{"formula": "MgRh2Bi", "sg": "P4/mmm", "xc": "DFT (r2SCAN)", "interband imaginary permittivity ε″ at 0.5 eV": 28, "interband imaginary permittivity ε″ at 0.75 eV": 29, "interband imaginary permittivity ε″ at 1 eV": 19, "interband imaginary permittivity ε″ at 1.25 eV": 19, "interband imaginary permittivity ε″ at 1.5 eV": 17, "interband imaginary permittivity ε″ at 2 eV": 20}
{"formula": "Li2RhSi2", "sg": "R-3m", "xc": "DFT (r2SCAN)", "Fermi-level density of states [per eV per atom]": 0.23}
{"formula": "La3Ni4Ge2Si2", "sg": "Immm", "xc": "DFT (r2SCAN)", "average volume of lanthanum atoms by Bader partitioning [Å^3]": 21.3, "average volume of nickel atoms by Bader partitioning [Å^3]": 16.1, "average volume of germanium atoms by Bader partitioning [Å^3]": 22.9, "average volume of silicon atoms by Bader partitioning [Å^3]": 16.5}
{"formula": "TiMoRe", "sg": "Cmcm", "xc": "DFT (r2SCAN)", "N(EF) including spin-orbit coupling [per eV per atom]": 0.43}
{"formula": "Ta3S4", "sg": "C2/m", "xc": "DFT (r2SCAN)", "Fermi-level density of states [per eV per atom]": 0.41}
{"formula": "ZnAl2", "sg": "P-3m1", "xc": "DFT (r2SCAN)", "elastic tensor component C11 [GPa]": 131, "elastic tensor component C12 [GPa]": 70.8, "elastic tensor component C13 [GPa]": 70.0, "elastic tensor component C33 [GPa]": 135, "elastic tensor component C44 [GPa]": 29.2, "elastic tensor component C14 [GPa]": 0.8}
{"formula": "Co5NiAl6", "sg": "Cmmm", "xc": "DFT (r2SCAN)", "shear elastic modulus [GPa]": 121, "Young's modulus [GPa]": 296, "Poisson's ratio (μ)": 0.22, "density [g/cc]": 6.20, "inverse volume compressibility [GPa]": 177, "universal anisotropy index A^U": 0.48}
{"formula": "Rb2NaAl6F21", "sg": "C2", "xc": "DFT (r2SCAN)", "Bader partial charge averaged over Rb sites [e]": 0.94, "Bader partial charge averaged over Na sites [e]": 0.91, "Bader partial charge averaged over Al sites [e]": 2.65, "Bader partial charge averaged over F sites [e]": -0.89}
{"formula": "ZnFeRhO4", "sg": "Imma", "xc": "r2SCAN+U", "ΔE to next VB (same spin) [eV]": 0.20}
{"formula": "CaAu8Al2", "sg": "C2/m", "xc": "DFT (r2SCAN)", "EFG Vzz (Ca) [×10²¹ V/m²]": -1.71, "asymmetry parameter of the electric field gradient at Ca": 0.18, "magnitude of the Ca quadrupole coupling constant [MHz]": 1.69, "highest Ca NQR frequency [MHz]": 0.360, "EFG Vzz (Al) [×10²¹ V/m²]": 1.06, "asymmetry parameter of the electric field gradient at Al": 0.94}
{"formula": "Na2RhF6", "sg": "P42/mnm", "xc": "DFT (r2SCAN)", "net magnetization [μB/atom]": 0.0}
{"formula": "Tl3VO4", "sg": "Imm2", "xc": "DFT (r2SCAN)", "EFG Vzz (V) [×10²¹ V/m²]": 1.40, "asymmetry parameter of the electric field gradient at V": 0.11, "magnitude of the V quadrupole coupling constant [MHz]": 1.76, "highest V NQR frequency [MHz]": 0.377}
{"formula": "BaMg2PtAl", "sg": "P4/mmm", "xc": "DFT (r2SCAN)", "colour parameter L*": 75, "CIELAB a*": -1, "CIELAB b*": -1, "C* value in CIELAB color space": 1}
{"formula": "Ca4La2As3O2", "sg": "I4/mmm", "xc": "DFT (r2SCAN)", "unscreened Drude plasma frequency ħω_p [eV]": 2.06, "smallest eigenvalue of the unscreened plasma frequency tensor [eV]": 0.13, "lowest plasmon energy ħω_pl [eV]": 9.42, "interband transition threshold [eV]": 0.55, "percentage of solar radiation absorbed by an opaque slab [%]": 74, "T_vis of a 10 nm film [%]": 64}
{"formula": "HfZrAuZn", "sg": "Amm2", "xc": "DFT (r2SCAN)", "optical absorption per unit volume of a small spherical particle in water between 400 and 700 nm [μm²/μm³]": 19, "optical absorption per unit volume of a small spherical particle in water between 700 and 1350 nm [μm²/μm³]": 6.2}
{"formula": "Y2Ta2GeSi", "sg": "P4mm", "xc": "DFT (r2SCAN)", "ΔHf [eV per atom]": -0.7}
{"formula": "Li2CeAs2", "sg": "P-3m1", "xc": "DFT (r2SCAN)", "electron DOS effective mass [m₀]": 19, "NC (300 K) [per cm³]": 2.2e+21, "gap to the next-higher conduction band [eV]": 0.04, "hole mass [m₀]": 1.5, "mdh* [m₀]": 5.9, "effective density of states for holes at room temperature [per cm³]": 3.6e+20}
{"formula": "Ba2ZrSe2S2", "sg": "I4/mmm", "xc": "r2SCAN+rVV10", "electron DOS effective mass [m₀]": 0.96, "NC (300 K) [per cm³]": 2.3e+19, "gap to the next-higher conduction band [eV]": 0.82, "hole mass [m₀]": 0.88, "mdh* [m₀]": 2.5, "effective density of states for holes at room temperature [per cm³]": 9.9e+19}
{"formula": "Pd7AgP2", "sg": "I4/mmm", "xc": "DFT (r2SCAN)", "Pd 4d partial density of states at the Fermi level per eV per Pd atom": 0.34, "Ag 4d partial density of states at the Fermi level per eV per Ag atom": 0.12, "P 3p partial density of states at the Fermi level per eV per P atom": 0.57}
{"formula": "Ba3ZnSn3", "sg": "C2/m", "xc": "DFT (r2SCAN)", "number of 5p electrons per tin atom in filled states": 3.7, "tin 5p band centre (filled states only, Fermi level at zero) [eV]": -1.95}
{"formula": "CaMn2O4", "sg": "Cmcm", "xc": "r2SCAN+U", "number of 3d electrons per manganese atom in filled states": 4.9, "centroid of the occupied Mn 3d PDOS (E_VBM = 0) [eV]": -4.30, "number of 2p electrons per oxygen atom in filled states": 5.2, "centroid of the occupied O 2p PDOS (E_VBM = 0) [eV]": -3.94}
{"formula": "BaTe2 (barium ditelluride)", "sg": "Pnma", "xc": "r2SCAN+rVV10 shifted to the HSE06 gap", "calculated absorption onset relative to the band gap [eV]": 0.18, "optical absorption edge at 10 μm⁻¹ (direct transitions only) [eV]": 1.25, "coefficient of direct absorption for 589 nm light [per μm]": 59, "maximum theoretical PV efficiency for a 0.5-micrometer-thick absorber (direct absorption only) [%]": 25.1}
{"formula": "AgNi4S8", "sg": "F-43m", "xc": "DFT (r2SCAN)", "saturation magnetization [T]": 0.036, "spin polarization at EF [%]": 47}
{"formula": "Ca3Ag5Ga6", "sg": "Immm", "xc": "DFT (r2SCAN)", "colour parameter L*": 85, "CIELAB a*": 0.00, "CIELAB b*": 2, "C* value in CIELAB color space": 2}